cubic Ti₃Te [Pm3̄n], +2% uniaxial deformation along [001], cell otherwise fixed by MS-PBEl -> calculated band gap 0.00 eV